SrTe3O8 (C2/c)
functional: DFT (r2SCAN)
computed band gap E_g: 3.07 eV

Cr2(PO4)Br (P21/c)
functional: hybrid DFT (HSE06)
computed band gap E_g: 3.56 eV